Calculated properties

r2SCAN run on Σ3 (111)[1-10] symmetric tilt grain boundary in fluorite NiSi2, pulled along its normal at 0 K with the lateral lattice held, 30-site bicrystal 3.8 Å across at its narrowest with boundaries 16 Å apart, 450 eV cutoff, strain counted from the clean bicrystal's length, tension positive (remark: not fully relaxed) finished: stress along the loading direction at 9.75% strain = 7.2 GPa, stress along the loading direction at 10.5% strain = 10.0 GPa, stress along the loading direction at 12% strain = 8.1 GPa